Simulation summary

DFT (LDA) gives Ca3STe2 (I4/mmm) (remark: doubtful) an effective mass of electrons of 0.33 m_e.

DFT (r2SCAN) gives HfZrGe2O8 (I-4m2) an effective mass of electrons of 0.53 m_e.